DFT results

1. bare Mo(110), reaction C2H5O* + H2O → EtOH + OH* at a full inhibitor layer of ethanol (bound by EtOH → C2H5O* + ½ H2; 5.9 per nm²), 1.54 nm² cell: rev-vdW-DF2//r²SCAN+rVV10 (remark: r2SCAN+rVV10 missed its lab check on layers' densities and losses; a barrierless path may exist; includes a rearrangement of the surface; the reference surface relaxed to a lower form) activation barrier (from the adsorbed state) 0.01 eV
2. amorphous HfO₂ with 6.7 OH per 100 Å² of surface, reaction O-H* + Ru(C6H6)(chd) → O-Ru(chd)(C6H6·H)* (Ru(C6H6)(chd) = (benzene)(1,3-cyclohexadiene)ruthenium), slab cell with a surface area of 1.19 nm²: optB88-vdW//r²SCAN+rVV10 (remark: r2SCAN+rVV10 missed its lab check on barriers; a lower path may exist; one patch of a glass that a learned potential made) activation barrier (from the adsorbed state) 1.81 eV, transition-state energy (relative to the separated reactants) 0.47 eV
3. hydroxylated α-cristobalite SiO₂(101) with 4.9 single silanols per nm², reaction O-H* + SiH2(NEt2)2 → O-SiH2(NEt2)* + HNEt2 (first ligand exchange), lateral cell area of 1.63 nm²: r²SCAN+rVV10 (remark: this method missed its lab check on barriers) activation barrier (from the adsorbed state) 0.32 eV, transition-state energy (relative to the separated reactants) -0.74 eV, reverse barrier (from the adsorbed products) 0.67 eV, overall barrier (largest rise from any state to a later one, desorption included) 0.41 eV
4. pristine TiN(100), reaction GaMe3 → C3H8Ga* + H* (by C-H scission, with the H going to the surface's N; GaMe3 = trimethylgallium), slab cell with a surface area of 1.16 nm²: r²SCAN+rVV10 (remark: this method missed its lab check on barriers) activation barrier (from the adsorbed state) 1.37 eV, transition-state energy (relative to the separated reactants) -0.21 eV